Computed values

Sr$_3$As$_4$ (No. 43) / r2SCAN+rVV10 / shear modulus μ: 26 GPa / E: 65 GPa